First-principles data

Crystal, Space group, Case, Theory, Remark, Result
clean m-ZrO2 (001) surface, -, "etch step *ZrBr2 + HBr(g) → *ZrBr2-Br + H (on 1 O), where Br is shared with Zr (HBr splitting its H-Br bond; once the site has reacted with 2 HBr), 1.07 nm² surface cell", RPBE//r2SCAN+rVV10, "not checked against measurements; the surface is metastable, as it has a lower form", E_ads = E(surface + reactant) − E(surface) − E(reactant) 0.17 eV
amorphous InGaO_x (In/Ga = 1/1), -, "In atom (with a share of the trapped electrons; neighbours O at 2.06, 2.11 and 2.24 Å; nearest metal In at 2.79 Å; 4.55 Å from the defect) at interstitial H (charge -1; as a hydroxyl; nearest metals Ga at 2.3 Å, Ga at 2.6 Å, In at 2.6 Å, Ga at 2.7 Å and In at 2.7 Å)", r2SCAN ΔSCF, "not checked against measurements; a learned potential made the glass; metals trap two of the electrons, and in HSE06 such forms are almost never as stable as charge +1; includes a lasting rearrangement of the glass; without the cell's charged background, about 0.2 eV higher per unit of positive charge", In 3d core-level shift (CLS) from the mean In binding energy in the pristine film -0.10 eV
MgO (magnesium monoxide), -, "nearest-neighbor Na_{Mg}–Li_{Mg} pair, most favourable atomic arrangement for each defect charge", HSE06, the supercell may bias an open shell's anisotropy; not checked against measurements, "algebraically smallest eigenvalue of P_ij, the elastic dipole tensor, in the 0 charge state (positive if the crystal expands) 2.8 eV; P_2 (q = 0), elastic dipole tensor eigenvalue with P_1 ≤ P_2 ≤ P_3 (positive for expansion) 6.0 eV; largest eigenvalue of the defect force-dipole tensor at charge 0 (positive when the defect expands the lattice) 11.0 eV"
an α-In2Se3-type monolayer of AlGaSeTe2 (Te-Al-Se-Ga-Te from the bottom), -, "relaxed from a polar start, fourfold metal below and sixfold above", LDA, not checked against measurements; the polar form is unstable; another form is lower than the polar one, VBM relative to the vacuum level above -5.549 eV; E_CBM − E_vac (top side) -5.086 eV
hexagonal lanthanum sesquioxide, #164, "nearest-neighbor H_{i}–N_{O} pair, charge -1, spin 1/2, on the O site with 6 La at a mean 2.73 Å, about C3v symmetry, nucleus: La with 7 O at 2.33 to 2.75 Å, 5.87 Å from the atom with the most spin, mean of 3 alike", r2SCAN on HSE06 geometries, this charge is never the stable one, N↑ − N↓ in the atom's Voronoi cell 0.005 electrons
Ta2C (ditantalum carbide), #164, "N_{i}, most favorable position, N surrounded by 6 Ta and 2 C atoms, with respect to N in gaseous N2", PBEsol on rescaled r2SCAN geometries, not checked against measurements, dissolution energy neglecting zero-point vibrations -1.65 eV; impurity solution energy after r2SCAN zero-point correction -1.62 eV
Ru(CH2CHCH2)2(cod) adsorbed on Ru(0001) precovered with 7.5 O per nm², -, "1.59 nm² cell, cod: 1,5-cyclooctadiene", optB88-vdW//rev-vdW-DF2, the same calculation in rev-vdW-DF2 missed its lab check on clean surfaces; it may split as it lands, ΔE_ads relative to the clean surface (positive = weaker adsorption) -0.20 eV
(11-20)-oriented α-AlF3, -, "ligand transfer F* + HI → I* + HF, which hands I to a top Al atom (originally bonded to 5 F), 1.39 nm² surface cell", transition-state theory on RPBE//r2SCAN+rVV10, r2SCAN+rVV10 missed its lab check on barriers; the products lie above the transition state, "log10(rate/s⁻¹) per free site, from the gas at 1 Torr and 150 °C -2.8; log10(rate/s⁻¹) per free site, from the gas at 1 Torr and 250 °C -1.9; log10(rate/s⁻¹) per free site, from the gas at 1 Torr and 350 °C -1.2"
added chlorine atom in amorphous W2N, -, "one model cell, minimum-energy site, neighbouring W atoms at 2.33, 2.43, 2.54, 2.54 and 2.55 Å, no ZPE", RPBE on rescaled r2SCAN geometries, "not checked against measurements; the glass itself settled at a site, which makes this unsure; a cell of the glass isn't fully settled; a most stable site has a host atom moved to another place, and a lower one may have been missed; a learned potential made the glass", energy of solution per solute atom at the most favorable site with respect to gas-phase Cl2 0.71 eV
Ru substituting for Sc at the Al3Sc(111)/N-terminated WC-type TaN(0001) coincidence interface, -, "1 solute per 0.87 nm², 1:4 surface unit cell match, twist angle 0°, TaN strain -1.6% and -1.6%", RPBE, "not checked against measurements; an idealized interface, with no sites tried inside the TaN", energy change on moving the solute from a substitutional site in bulk Al3Sc to the most stable segregation site -0.36 eV
the product complex of the gas-phase abstraction Pt(CH3)3Cp + O → Pt(CH2)(CH3)2Cp + OH, -, triplet, ωB97X-D3(BJ), -, "S_rel (298 K, 1 bar, separated reactants as zero) -113.1 J/(mol K); sum of Hirshfeld charges on the atoms of the first reactant 0.20 e; sum of atomic spin populations over the first reactant 1.02"
amorphous In-Ga-Zn oxide (In:Ga:Zn = 4:1:1), -, "O atom (bonded to 1 In, 2 Ga and 1 Zn; 3.91 Å from the defect) at an O vacancy with one H 3.2 Å away (charge -1; as H on metal; the missing O was bonded to 2 In, 1 Ga and 1 Zn; the metals nearest to the vacant site are Ga at 1.5 Å, In at 1.9 Å, In at 2.1 Å, Ga at 3.7 Å and In at 3.8 Å)", r²SCAN, "not checked against measurements; a learned potential made the glass; it may ionize in a larger cell; metals trap two of the electrons, and in HSE06 such forms are almost never as stable as charge +1; includes a lasting rearrangement of the glass; without the cell's charged background, about 0.2 eV higher per unit of positive charge; with the core hole its sign may differ", "initial-state O 1s binding energy relative to the average for oxygen in the defect-free film 0.45 eV; O 1s binding energy shift in the initial-state approximation, relative to the same atom without the defect 0.03 eV"
low-cristobalite SiO2 (101) facet carrying trimethylsilyloxy groups at 2.4/nm² and OH at 2.4/nm², -, "intact adsorbed Hf(NEt2)4, θ = 0.61 nm⁻²", r2SCAN on r2SCAN+rVV10 geometries, one of several forms of this termination, vacuum-level shift upon adsorption (vs. the adsorbate-free surface) 0.11 eV
a-TiSi2O6, -, "one Ne atom, at the minimum-energy site of one simulation cell, centre 3.12 Å from the closest atom of the guest-free glass, closest contact Ne···O = 3.12 Å", r2SCAN on r2SCAN+rVV10 geometries, not checked against measurements; a learned potential made the glass, E(host + dissolved gas) − E(host) − E(free gas) -0.07 eV
amorphous GaZnO_x (Ga/Zn = 1/2), -, "Ga atom (bonded to 5 O at 1.86 to 2.13 Å), defect-free, melt-quenched sample 4", LAK on r2SCAN geometries, such values missed their lab check; a learned potential made the glass, ⁷¹Ga NMR quadrupolar coupling parameter C_Q -10.5 MHz
BN, F-43m, "B on N's site, net spin 0 μB at charge +2 and 1 μB at charge +1", DD-r2SCAN, a lower electronic state was found; the spin is unsure; such values missed their lab check, "vertical luminescence energy for conduction-band electron capture, initial defect charge +2 5.02 eV; vertical photoionisation energy for hole release from charge state +2 1.66 eV"